Calculated properties

According to PBE0-D3(BJ)/SMD//B3LYP-D4, the cleavage of the Si–Ge bond by aqueous HF₂⁻ in the SiF₃-Ge(GeH₃)₃ cluster model of SiGe (3 further explicit waters, etchant at 1 mol/L, associative path) (remark: this method missed its lab check; in ωB97M-V/SMD it lies below a neighboring minimum, so is no barrier from that side) has a ΔG(TS4) vs. separated reactants (H transfer, 25 °C) of -13.6 kJ mol⁻¹.
According to ωB97M-V/C-PCM//B3LYP-D4, the aqueous cleavage of the Si-As bond of SiH2(OH)-AsH2 (a cluster model of arsenic-doped silicon) by HF with H3O⁺ (3 further explicit waters, etchant at 1 mol/L, its parts already together, associative path) (remark: this method missed its lab check) has a ΔG(TS4) vs. separated reactants (Si–As cleavage, 25 °C) of 46.9 kJ mol⁻¹ and a Gibbs free energy of the product complex relative to the separated reactants at 25 °C of -61.5 kJ mol⁻¹.
According to r²SCAN-D4/SMD//B3LYP-D4, Si-N bond breaking in silicon nitride (modeled by the cluster Si(NH₂)F₂-N(SiH₃)₂) by an aqueous F⁻/NH₄⁺ etchant (3 further explicit waters, etchant at 1 mol/L, its parts already together, associative path) (remark: this method missed its lab check) has a ΔG(TS4) vs. separated reactants (H transfer, 25 °C) of -35.2 kJ mol⁻¹, a ΔG for forming the fourth intermediate, an adduct, from the isolated reactants at 25 °C of -29.0 kJ mol⁻¹, a relative Gibbs energy of transition state 5 (Si–N scission, 25 °C, separated reactants = 0) of -18.7 kJ mol⁻¹ and a Gibbs free energy of the product complex relative to the separated reactants at 25 °C of -77.6 kJ mol⁻¹.
At the LC-ωPBE-D3(BJ)/SMD//B3LYP-D4 level, the splitting of the Si–N linkage of Si(NH₂)F₂-NHSiH₃ (a molecular model of silicon nitride) by a pair of HF molecules in aqueous media (3 further explicit waters, etchant at 1 mol/L, its parts already together, associative path) (remark: this method missed its lab check; no saddle was found, so a constrained structure stands in for it) shows a ΔG(TS4) vs. separated reactants (Si–N cleavage, 25 °C) of -59.0 kJ mol⁻¹.
According to LC-ωPBE-D3(BJ)/SMD//B3LYP-D4, scission of the Si–P linkage in SiF₃–PH₂ (cluster representing Si:P) by the HF₂⁻ anion in water (3 further explicit waters, etchant at 1 mol/L, associative path) (remark: this method missed its lab check; in ωB97M-V/SMD it lies below a neighboring minimum, so is no barrier from that side) has a ΔG(TS4) vs. separated reactants (Si–P cleavage, 25 °C) of -96.0 kJ mol⁻¹.
According to ωB97M-V/C-PCM//B3LYP-D4, H₃PO₄-assisted hydrolysis of the Si–N bond in the silicon nitride cluster model SiF₃-NHSiF₃ in aqueous solution (3 further explicit waters, etchant at 1 mol/L, associative path) (remark: this method missed its lab check; in ωB97M-V/SMD it lies below a neighboring minimum, so is no barrier from that side) has a ΔG(TS4) vs. separated reactants (H transfer, 25 °C) of -10.9 kJ mol⁻¹.
According to ωB97M-V/C-PCM//B3LYP-D4, Ge–Sn bond oxidation in GeF₃-SnH₃ (GeSn cluster model) by aqueous H₂O₂ (3 further explicit waters, etchant at 1 mol/L, multistep oxidation) (remark: this method missed its lab check) has a Gibbs energy of the fourth transition state relative to the separated reactants (Ge-O forms and O-O breaks, 25 °C) of 91.3 kJ/mol.
According to r²SCAN-D4/SMD//B3LYP-D4, aqueous Zr-O scission with HF as the etching species (Zr(OH)₃-OZr(OH)₃ cluster for ZrO₂) (6 further explicit waters, etchant at 1 mol/L, a path on which the metal first binds the new group) (remark: this method missed its lab check; the vibrations don't confirm a saddle; includes the metal's uptake of water; the metal may hold too few waters; forms with a further bridge, which can be much lower, were left out) has a ΔG(TS4) vs. separated reactants (Zr–O cleavage, 25 °C) of -89.4 kJ mol⁻¹.
According to LC-ωPBE-D3(BJ)/SMD//B3LYP-D4, the aqueous oxidation of the Si-Si bond of SiF3-SiH2SiH3 (a cluster model of silicon) by HO2⁻ (3 further explicit waters, etchant at 1 mol/L, multistep oxidation) (remark: this method missed its lab check) has a Gibbs energy of the fourth transition state relative to the separated reactants (2 Si-O bonds form, Si-Si breaks, O-O breaks and H transfer, 25 °C) of 5.0 kJ/mol and a Gibbs free energy of the product complex relative to the separated reactants at 25 °C of -589.4 kJ mol⁻¹.
According to ωB97M-V/C-PCM//B3LYP-D4, NH₂O⁻-induced Si–Si cleavage of SiF₃-SiH₃ in water (cluster model for Si) (3 further explicit waters, etchant at 1 mol/L, associative path) (remark: this method missed its lab check) has a Gibbs energy change from the isolated reactants to the fourth transition state (silicon–oxygen bond formation) at 25 °C of -49.8 kJ mol⁻¹, a ΔG for forming the fourth intermediate, an adduct, from the isolated reactants at 25 °C of -72.6 kJ mol⁻¹, a Gibbs energy of the fifth transition state relative to the separated reactants (Si-Si breaks, 25 °C) of -45.3 kJ/mol, a Gibbs energy of the fifth intermediate relative to the separated reactants (with the bond broken and a new group on the center, 25 °C) of -71.8 kJ/mol, a relative Gibbs energy of transition state 6 (separated reactants = 0), H transfer, 25 °C of -69.1 kJ mol⁻¹ and a Gibbs free energy of the product complex relative to the separated reactants at 25 °C of -185.6 kJ mol⁻¹.
According to ωB97M-V/SMD//B3LYP-D4, H₃PO₄-mediated aqueous cleavage of the Si-O bond of SiF-O at one corner of the Si₆O₉ triangular-prism cluster, on its lateral edge, with H at the remaining corners (SiO₂ model) (3 further explicit waters, etchant at 1 mol/L, associative path) (remark: this method missed its lab check; the vibrations don't confirm a saddle) has a ΔG(TS4) vs. separated reactants (Si–O cleavage, 25 °C) of 66.9 kJ mol⁻¹.
According to ωB97M-V/SMD//B3LYP-D4, acidic Si–O hydrolysis by H₃O⁺(aq) in borosilicate glass modeled as the SiF₃–OB(OH)₂ cluster (3 further explicit waters, etchant at 1 mol/L, associative path) (remark: this method missed its lab check; probably too high, as the hydronium must stay beside the bond) has a ΔG(TS4) vs. separated reactants (Si–O cleavage, 25 °C) of 57.7 kJ mol⁻¹.
According to r²SCAN-D4/SMD//B3LYP-D4, B-O bond breaking by aqueous HF etchant in a B(OH)₂-OSi(OH)₃ cluster model of BSG (borosilicate glass) (1 further explicit water, etchant at 1 mol/L, associative path) (remark: this method missed its lab check; in ωB97M-V/SMD it lies below a neighboring minimum, so is no barrier from that side) has a ΔG(TS4) vs. separated reactants (B–O cleavage, 25 °C) of 35.1 kJ mol⁻¹.
At the LC-ωPBE-D3(BJ)/SMD//B3LYP-D4 level, the aqueous-phase reaction of HF₂⁻ and NH₄⁺ with the silicon cluster model SiH₂(OH)-SiH₃ that breaks the Si–Si bond (3 further explicit waters, etchant at 1 mol/L, its parts already together, associative path) (remark: this method missed its lab check; in ωB97M-V/SMD it lies below a neighboring minimum, so is no barrier from that side) shows a ΔG(TS4) vs. separated reactants (H transfer, 25 °C) of 62.6 kJ mol⁻¹.
At the PBE0-D3(BJ)/SMD//B3LYP-D4 level, Ge–N bond scission by HF(aq) in the GeF₃-NH₂ cluster model of an oxidized Ge nitride surface (3 further explicit waters, etchant at 1 mol/L, associative path) (remark: this method missed its lab check) shows a ΔG‡(TS4) vs. separated reactants, Ge-N breaks, 3 H transfers, 25 °C of -0.5 kJ mol⁻¹ and a Gibbs free energy of the product complex relative to the separated reactants at 25 °C of -84.2 kJ mol⁻¹.
At the LC-ωPBE-D3(BJ)/SMD//B3LYP-D4 level, the aqueous PAA + HF oxidation of the Ge–Si bond of Ge(OH)₃–SiH₃, a SiGe cluster model (3 further explicit waters, etchant at 1 mol/L, its parts already together, multistep oxidation) (remark: this method missed its lab check) shows a ΔG(TS4) vs. separated reactants (Ge–Si cleavage, 25 °C) of 59.7 kJ mol⁻¹, a Gibbs energy of the fourth intermediate relative to the separated reactants (with the bond broken and nothing in its place, 25 °C) of 1.0 kJ/mol, a Gibbs energy of the fifth intermediate relative to the separated reactants (with the bond broken and nothing in its place, 25 °C) of 12.9 kJ/mol, a Gibbs energy of the sixth intermediate relative to the separated reactants (with the bond broken and nothing in its place, 25 °C) of 15.5 kJ/mol, a Gibbs energy of the seventh intermediate relative to the separated reactants (with the bond broken and nothing in its place, 25 °C) of 26.7 kJ/mol and a Gibbs energy of the eighth intermediate relative to the separated reactants (with the bond broken and nothing in its place, 25 °C) of 22.7 kJ/mol.
According to PBE0-D3(BJ)/SMD//B3LYP-D4, the aqueous cleavage of the Si-O bond of Si(OH)2F-OH by water (helped by H3PO4) (3 further explicit waters, etchant at 1 mol/L, associative path) (remark: this method missed its lab check) has a ΔG(TS4) vs. separated reactants (Si–O cleavage, 25 °C) of 51.7 kJ mol⁻¹ and a Gibbs free energy of the product complex relative to the separated reactants at 25 °C of 8.8 kJ mol⁻¹.
According to ωB97M-V/SMD//B3LYP-D4, HO₂⁻-induced Ta–O scission in TaO(OH)₂-OTaO(OH)₂ (a cluster mimicking Ta₂O₅) in aqueous medium via a pathway that preserves the reagent's O–O bond (3 further explicit waters, etchant at 1 mol/L, a path on which the metal first binds the new group) (remark: this method missed its lab check; includes the metal's uptake of water; the metal may hold too few waters; forms with a further bridge, which can be much lower, were left out) has a Gibbs free energy of the fourth transition state (2 H transfers) relative to the separated reactants at 25 °C of -106.5 kJ mol⁻¹, a ΔG(INT4) vs. separated reactants, bond intact and a new non-water ligand on the metal, 25 °C of -159.1 kJ mol⁻¹ and a Gibbs free energy of the product complex relative to the separated reactants at 25 °C of -130.5 kJ mol⁻¹.
According to PBE0-D3(BJ)/SMD//B3LYP-D4, the aqueous cleavage of the Si-O bond of Si(OSi(OH)3)F2-OSi(OH)3 (a cluster model of SiO2) by water (helped by H3PO4) (3 further explicit waters, etchant at 1 mol/L, associative path) (remark: this method missed its lab check) has a ΔG(TS4) vs. separated reactants (Si–O cleavage, 25 °C) of 38.0 kJ mol⁻¹ and a Gibbs free energy of the product complex relative to the separated reactants at 25 °C of 12.4 kJ mol⁻¹.
At the ωB97M-V/C-PCM//B3LYP-D4 level, the aqueous reaction Si(NH₂)₂F-N(SiH₃)₂ + H₂PO₄⁻ (Si–N scission, SiN_x cluster model) (3 further explicit waters, etchant at 1 mol/L, associative path) (remark: this method missed its lab check; in ωB97M-V/SMD it lies below a neighboring minimum, so is no barrier from that side) shows a ΔG(TS4) vs. separated reactants (H transfer, 25 °C) of -13.6 kJ mol⁻¹.